{"formula": "Hf5Nb3In4", "sg": "Cm", "xc": "HSE", "enthalpy of formation [eV per atom]": -0.13}
{"formula": "tetragonal intermetallic Mg₂Rh₂Zn", "sg": "P4/mbm", "xc": "GGA-PBEsol", "bulk modulus B0 [GPa]": 110}
{"formula": "intermetallic SrNi₂Ga₂", "case": "(001)-oriented film, ca. 9 Å thick, in the ordered crystal's own setting", "xc": "r²SCAN", "DOS within ~0.2 eV of EF [states/eV per atom]": 0.602}
{"formula": "A15 AuTa₃", "sg": "Pm3̄n", "case": "Ta-site W (W_Ta), on 1 of 24 sublattice sites", "xc": "GGA-PBEsol", "substitution energy E_sub [eV]": 0.48}